With DFT-PBEsol, we obtain for Sc_Y^0 (site 3 of 3) in Y6ScAlN8 (R-3m) (48-atom host supercell, chemical potentials taken from the elemental phases) a formation energy E_f of -0.36 eV. Calculations on Vac_Zn^0 (site 1 of 2) in MgCdZn2Te4 (Pm) (32-atom host supercell, chemical potentials taken from the elemental phases) with PET-OMat-S (machine-learned potential) yield a formation energy E_f of 2.24 eV. Calculations on H_i^0 in BaPdSbO6 (P312) (27-atom host supercell, chemical potentials taken from the elemental phases) with DFT-r2SCAN yield a formation energy E_f of -2.12 eV. With DFT-PBEsol, we obtain for a neutral As vacancy in AgNi2AsO6 (R3) (40-atom cell, from the pure elements) a formation energy E_f of 5.87 eV.